Simulation summary

Task: estimate the r2SCAN result for the 119Sn Mössbauer spectrum of Ac2ZnSnO6 (P21/c).
Answer: tin isomer shift referenced to SnO2 or CaSnO3 0.19 mm/s, quadrupole splitting (QS) at the Sn site -0.08 mm/s, zz component of the Sn electric-field-gradient tensor in its principal axis system 0.91 ×10²¹ V/m² and ηQ(Sn) 0.82

Task: estimate the r2SCAN result for the lithium uranium vanadium oxide Li2U3V2O15 (I41/amd).
Answer: shortest V–O distance 1.70 Å, shortest U–O distance 1.80 Å and shortest Li–O distance 1.88 Å